Calculated properties

rev-vdW-DF2 gives CNC(CH₃)NC* on Ru(0001) a shortest C–Ru bond length between adsorbate and surface of 2.03 angstrom, a maximum C–N bond distance in the adsorbate of 1.35 angstrom, a d(C–C) in the adsorbate of 1.49 angstrom and a d(C–H) in the adsorbate of 1.10 angstrom.